Computed values

[HSE06 hybrid DFT] Mg2CuGaS4 [I-42m], platinum dopant on a copper site, 1 out of 5: calculated HOMO-LUMO gap = 1.605 eV, net spin magnetisation per cell = 1 μ_B, maximum local spin moment = 0.550 μ_B
[GGA-PBEsol] YScIn2N4 [C2/m], Hf substituting for Sc, 1 in 4: substitution energy E_sub = 0.21 eV
[r2SCAN meta-GGA] PbBiO2F [P2_1/m], neutral oxygen-site vacancy (next to 3 Bi and 1 Pb), 30-atom host supercell: mean outward displacement of first-shell atoms from the defect site = -0.043 Å, maximum displacement of a host atom from its unrelaxed position = 0.813 Å
[PET-OMAD-S+D3(BJ) (machine-learned potential)] K5RbBr6 [Cm]: shear modulus (VRH average) = 7.46 GPa, Young's modulus (Voigt–Reuss–Hill average) = 19.66 GPa, highest zone-center phonon frequency of the computed cell = 157.3 1/cm, mixing energy relative to RbBr and KBr in the R3m structure = 0.441 meV/atom, VRH Poisson's ratio = 0.318, longitudinal sound speed in the polycrystalline material = 2.994 km/s
[HSE06 hybrid DFT] Sr3IrN3 [P6_3/m], oxygen dopant on a nitrogen site, 1 out of 12: substitution energy E_sub = -2.96 eV
[r2SCAN+rVV10] Pd6Ge2As [P-62m]: enthalpy of formation = -0.50 eV atom⁻¹
[GGA-PBEsol] FePd2Cu [P4/mmm], neutral oxygen interstitial, 32 atoms per supercell, pure elements as reference: formation enthalpy = 0.53 eV
[r2SCAN+rVV10] perovskite ScVO3, neutral fluorine interstitial, 40-atom host supercell: net spin magnetisation per cell = 15 μ_B, maximum local spin moment = 1.644 μ_B
[r2SCAN meta-GGA] LaNi2GeN [Cmcm]: N(E) within ~0.2 eV of E_F = 0.532 states/eV per atom
[PBEsol+DMFT] CrMoAs2(010) slab [Pmc2_1], 6.2 Å thick film: largest long-lived d-shell local moment in the paramagnetic state = 0.446 μ_B, max. d-shell μ_inst = 2.044 μ_B, effective mass enhancement = 1.349
[r2SCAN+D3(BJ)-ATM] Ca5Au2(001) slab [C2/c], 11.4 Å thick film: work function = 2.88 eV
[PBE0] Sc3Al3WO12 [R3]: calculated maximum bandgap in the neighbourhood of the Fermi energy = 5.659 eV, calculated HOMO-LUMO gap = 5.659 eV
[HSE06 hybrid DFT] AgZnVO4(100) slab [I-4], 10.1 Å thick film: CBM depth below vacuum = 4.11 eV
[r2SCAN meta-GGA] Cs2LiIrBr6 [P-3m1]: enthalpy of formation = -1.49 eV atom⁻¹
[HSE06 hybrid DFT] Y2Hf2N3(010) slab [C2/m], 6.7 Å thick film: calculated band gap E_g = 0.00 eV
[r2SCAN+D3(BJ)-ATM] SrPdAgAs2(100) slab [P4/nmm], 6.6 Å thick film: work function = 4.24 eV
[HSE06 hybrid DFT] In2Ga4N5As [P3], neutral nitrogen-site vacancy (next to 3 Ga and 1 In), 36-atom host supercell (remark: doubtful): net spin magnetisation per cell = 0.000 μ_B, maximum local spin moment = 0.000 μ_B
[r2SCAN meta-GGA] NaPdO6I [P312]: cell volume per atom = 12.9 A^3/atom
[HSE06 hybrid DFT] B3AlNP3 [Amm2]: enthalpy of formation = -0.49 eV atom⁻¹
[r2SCAN meta-GGA] TiTaGe [P-62m]: cell volume per atom = 16.3 A^3/atom
[PET-OMat-S (machine-learned potential)] NiCu(10-10) slab [P6_3/mmc], 4.3 Å thick film: surface energy σ = 1.84 J m-2
[SevenNet-0 (machine-learned potential)] thallium metaphosphate (TlPO3) [P2_1/c], (001)-oriented surface, 12.1 Å thick film: surface energy σ = 0.12 J m-2
[DFT-LDA] Ir6InAl [P4/mmm]: N(E) within ~0.4 eV of E_F = 0.972 states/eV per atom
[PET-OMat-S (machine-learned potential)] Zn6S3SeTe2 [P1], arsenic dopant on a sulfur site (site 1 of 3), 1 out of 6: substitution energy E_sub = 1.58 eV
[r2SCAN-L] MoRh3Al2 [P4/mmm] (remark: doubtful: it includes the strain energy of another functional's geometry): enthalpy of formation = -0.74 eV atom⁻¹
[PBEsol+DMFT] TaRu2Fe [Fm-3m], neutral Fe-on-Ta antisite, 32-atom cell: largest long-lived d-shell local moment in the paramagnetic state = 2.836 μ_B, max. d-shell μ_inst = 2.999 μ_B
[GGA-PBEsol] InB5N4As2 [Cm], neutral boron-site vacancy (site 3 of 5), 36-atom host supercell: N(E) within ~0.4 eV of E_F = 0.059 states/eV per atom
[MS2] TiMn2O6 [P-31m] (remark: not the ground state; doubtful: it includes the strain energy of another functional's geometry): enthalpy of formation = -2.44 eV atom⁻¹
[rev-vdW-DF2] MgHN(110) slab [Ama2], 8.8 Å thick film: CBM depth below vacuum = 2.67 eV
[r2SCAN+D3(BJ)] PtPdTe3Se [P3m1], sheet, 2 layers: N(E) within ~0.2 eV of E_F = 0.450 states/eV per atom
[GGA-PBEsol] Ru2CoNi [P-6m2] (remark: without LO-TO splitting): top zone-centre optical mode = 294 1/cm
[r2SCAN meta-GGA] HfPd2Ag [P4/mmm], Sc substituting for Hf, 1 in 8: a-axis lattice constant = 3.406 Å, c lattice constant = 5.810 Å, mean distance between the dopant and its 10 nearest neighbours = 2.841 Å, lattice volume change on a per-atom basis = -0.063 %